First-principles data

compound; symmetry; case; method; remark; result
Pb₄CGe₃; No. 115; -; HSEsol; -; calculated band gap 0.00 eV
Al₄GeO₈; No. 12; -; r2SCAN; -; calculated band gap 4.80 eV
Ir; -; under uniaxial strain of +1.6% in the [110] direction; PET-MAD-S 1.6 (machine-learned potential); -; "energy relative to the unstrained cell 5.177 meV/atom; uniaxial stress, positive in tension 6.924 GPa"
TlCaSCl; No. 160; -; r2SCAN+rVV10+SOC; doubtful; mean electron effective mass 1.58 m_e
ScHfN; P-6m2; -; RPA@r2SCAN; -; formation energy -1.26 eV/atom
Na₃Br₂Cl; No. 63; -; r2SCAN; -; mean electron effective mass 0.35 m_e
Rh₄MnTa₃; No. 139; -; r2SCAN; -; "density of states within about 0.2 eV of the Fermi level 0.690 states/eV per atom; spin polarisation near the Fermi level -9.98 %; largest spin moment on one atom 3.797 μB"
NaAsSe₂; No. 160; -; PET-OMAD-S (machine-learned potential); -; "elastic constant C44 13.04 GPa; Poisson's ratio (Hill average) 0.301; longitudinal speed of sound in a polycrystal 3.850 km/s; transverse speed of sound in a polycrystal 2.055 km/s; elastic Debye temperature 240.2 K"
Hg₄CdSe₂Te₃; No. 119; -; N12; -; formation energy -0.19 eV/atom
Sr₂OS; No. 166; -; HSE06; -; volume 22.0 Å³/atom
Al₂CaC₂; No. 164; -; LDA; -; volume 12.5 Å³/atom
Hg3ZnSe4; I-42m; -; PET-MAD-S 1.6 (machine-learned potential); without LO-TO splitting; highest zone-center phonon frequency 198 cm-1
Y2In2S; R-3m; +1% biaxial strain in the (0001) plane; r2SCAN+D3(BJ); -; volume 26.4 Å³/atom
Ge₄RuP₄; No. 1; -; r2SCAN; doubtful; mean electron effective mass 0.25 m_e
AlCsSe₂; No. 40; -; r2SCAN; -; volume 38.8 Å³/atom
VTiSi; No. 129; -; MACE-MPA-0 (machine-learned potential); -; lowest optical phonon at the zone centre (negative if imaginary) 152.9 cm⁻¹